Calculated properties

[PBE+D3(BJ)] ScVAs2Br2 [Pm], uniaxial strain ε = +1.5% along [010]: maximum first-shell Sc–neighbour separation r_max = 2.704 angstrom
[MACE-MPA-0 (machine-learned potential)] Pb2CoMgO4 [P4/mmm] (remark: doubtful: it relaxed to a cell whose proportions differ from the given one's by over 8%; without LO-TO splitting): maximum zone-center phonon frequency (no LO-TO splitting) = 743 1/cm
[GGA-PBE] WMoO6 [P42_12]: calculated E_gap = 0.4 eV
[PET-MAD-S 1.6+D3(BJ) (machine-learned potential)] HfSnO4 [Cmmm], uniaxial strain ε = -2.4% along [001] (remark: without LO-TO splitting): maximum zone-center phonon frequency (no LO-TO splitting) = 792 1/cm
[GGA-PBE] NbCoSi [Pnma]: heat of formation = -0.7 eV per atom
[r²SCAN] Sb2RuAlO6 [C2/m]: net magnetization = 0.1 μB/atom
[SevenNet-0 (machine-learned potential)] Pd3Sn [P-6m2], biaxially strained by +1.2% in the (0001) plane: strain energy Es = 0.991 meV per atom, mean in-plane stress (negative in compression) = 0.714 GPa
[GFN1-xTB (tight binding)] TiMoS3Se [P3m1], uniaxial ε_[11-20] = -1.5%, ε⊥ = 0 (remark: doubtful: it relaxed to a cell whose proportions differ from the given one's by over 8%): strain energy Es = 1.586 meV per atom, uniaxial normal stress (compression negative) = -1.942 GPa
[GGA-PBEsol] GeSi3 [P3m1]: frequency of the lowest Γ-point optical mode (negative values denote imaginary frequencies) = 81.08 1/cm
[PBE+D3(BJ)] Hf3ZrS6Se2 [Cm] (remark: doubtful): average electron effective mass = 0.54 mₑ
[GGA-PBEsol] CrVO4-type PVO4, FM: heat of formation = -2.3 eV per atom
[HSE06@PBE] Sr2BiAsO6 [I4/m], biaxially strained by -3% in the (001) plane: calculated E_gap = 2.9 eV
[HSE06@PBE] Zr2Se3S [Cm], +1% biaxial strain in the (100) plane (remark: doubtful: the step to a band edge, which was taken from another method's bands, may not hold here): calculated E_gap = 1.0 eV
[r²SCAN] In3P2As [I-4m2], +1.6% biaxial strain parallel to (100), zero out-of-plane strain: average electron effective mass = 0.04 mₑ
[GGA-PBEsol] Ga5AlAs6 [P3m1]: directionally averaged hole effective mass (harmonic mean) = 0.104 mₑ
[MACE-MPA-0 (machine-learned potential)] PdGeO2 [R-3m], +2.4% biaxial strain in the (0001) plane, other dimensions held: strain energy Es = 9.809 meV per atom, mean in-plane stress (negative in compression) = 5.108 GPa